Calculated properties

## Li2HgSiTe4 (I-42m)
DFT-r2SCAN results
density ρ: 5.109 g/cm3
nearest-neighbor distance averaged over all atoms: 2.620 angstrom
a-axis length: 6.228 angstrom
cell parameter along the c axis: 12.62 angstrom
mean Li-site bond distance (CN = 4): 2.727 angstrom

## monoclinic Mg2NbN3 (C2/c, monoclinic)
DFT-HSE06 results
density ρ: 4.171 g/cm3
nearest-neighbor distance averaged over all atoms: 1.999 angstrom
a-axis length: 9.468 angstrom
unit-cell edge length b: 6.139 angstrom
cell parameter along the c axis: 5.683 angstrom
β (conventional cell): 117.8 deg

## monoclinic GaB3Sb2As2 (Cm, monoclinic)
DFT-r2SCAN results
density ρ: 5.702 g/cm3
nearest-neighbor distance averaged over all atoms: 2.193 angstrom
a-axis length: 12.22 angstrom
unit-cell edge length b: 3.679 angstrom
cell parameter along the c axis: 6.514 angstrom
β (conventional cell): 99.80 deg

## orthorhombic BaCaCdP2 (Cmc21, orthorhombic)
DFT-r2SCAN results
density ρ: 4.387 g/cm3
nearest-neighbor distance averaged over all atoms: 2.813 angstrom
a-axis length: 4.343 angstrom
unit-cell edge length b: 17.44 angstrom
cell parameter along the c axis: 7.033 angstrom
mean distance between the P site and its first-shell neighbors: 2.936 angstrom

## cubic Ba3MgO (Pm-3m, cubic), -1% isotropic strain within the (001) plane
DFT-r2SCAN results
density ρ: 4.312 g/cm3
nearest-neighbor distance averaged over all atoms: 3.012 angstrom
d_min(Ba–first shell): 2.769 angstrom
longest Ba–neighbour distance in the first coordination sphere: 2.840 angstrom
strain perpendicular to the (001) plane: 1.525 %

## orthorhombic CaBe (Pmma, orthorhombic)
DFT-r2SCAN results
density ρ: 1.568 g/cm3
nearest-neighbor distance averaged over all atoms: 2.512 angstrom
mean bond length at the Be site for 12-fold coordination: 3.146 angstrom
mean bond length at the Ca site for 12-fold coordination: 3.445 angstrom

## rhombohedral Ca2AuN (R-3m, rhombohedral)
DFT-HSE06 results
density ρ: 5.892 g/cm3
nearest-neighbor distance averaged over all atoms: 2.613 angstrom
a-axis length: 3.637 angstrom
cell parameter along the c axis: 21.48 angstrom
mean Ca-site bond distance (CN = 3): 2.433 angstrom

## Cs3TaS4 (I-43m)
DFT-r2SCAN results
density ρ: 3.892 g/cm3
nearest-neighbor distance averaged over all atoms: 2.723 angstrom
a-axis length: 8.453 angstrom
mean Cs-site bond distance (CN = 4): 3.454 angstrom

## BaPbHf2O6 (Imm2)
DFT-PBEsol results
density ρ: 9.263 g/cm3
nearest-neighbor distance averaged over all atoms: 2.165 angstrom
a-axis length: 5.854 angstrom
unit-cell edge length b: 8.267 angstrom
cell parameter along the c axis: 5.909 angstrom
mean Ba-site bond distance (CN = 5): 2.876 angstrom

## rhombohedral Ge3Sn3C2 (R3m, rhombohedral)
DFT-r2SCAN results
density ρ: 6.123 g/cm3
nearest-neighbor distance averaged over all atoms: 2.248 angstrom
a-axis length: 3.448 angstrom
cell parameter along the c axis: 47.25 angstrom
mean Sn-site bond distance (CN = 4): 2.980 angstrom

## rhombohedral ZnCdC2N4 (R-3m, rhombohedral), m/n superlattice, m = 1, n = 1
DFT-r2SCAN results
density ρ: 4.483 g/cm3
nearest-neighbor distance averaged over all atoms: 1.492 angstrom
a-axis length: 3.390 angstrom
cell parameter along the c axis: 28.78 angstrom
mean bond length at the Cd site for 6-fold coordination: 2.336 angstrom
mean bond length at the Zn site for 6-fold coordination: 2.227 angstrom

## monoclinic ZnC4H4Se4 (C2, monoclinic)
DFT-r2SCAN results
density ρ: 2.941 g/cm3
nearest-neighbor distance averaged over all atoms: 1.487 angstrom
a-axis length: 9.478 angstrom
unit-cell edge length b: 7.651 angstrom
cell parameter along the c axis: 7.814 angstrom
β (conventional cell): 120.3 deg

## orthorhombic Mo2RhNi (Pmmm, orthorhombic)
DFT-r2SCAN results
density ρ: 10.67 g/cm3
nearest-neighbor distance averaged over all atoms: 2.617 angstrom
a-axis length: 2.685 angstrom
unit-cell edge length b: 3.865 angstrom
cell parameter along the c axis: 5.300 angstrom
mean Rh-site bond distance (CN = 12): 2.700 angstrom

## trigonal CdHg2S3 (P3m1, trigonal)
DFT-r2SCAN results
density ρ: 6.537 g/cm3
nearest-neighbor distance averaged over all atoms: 2.557 angstrom
a-axis length: 4.183 angstrom
cell parameter along the c axis: 10.22 angstrom
mean S-site bond distance (CN = 4): 2.560 angstrom

## cubic CoAl2 (Fm-3m, cubic)
DFT-r2SCAN results
density ρ: 4.239 g/cm3
nearest-neighbor distance averaged over all atoms: 2.431 angstrom
a-axis length: 5.614 angstrom
mean Co-site bond distance (CN = 8): 2.431 angstrom

## monoclinic MgCu2SnTe3Se (Cm, monoclinic)
DFT-r2SCAN results
density ρ: 5.348 g/cm3
nearest-neighbor distance averaged over all atoms: 2.535 angstrom
a-axis length: 8.658 angstrom
unit-cell edge length b: 8.665 angstrom
cell parameter along the c axis: 7.427 angstrom
β (conventional cell): 125.3 deg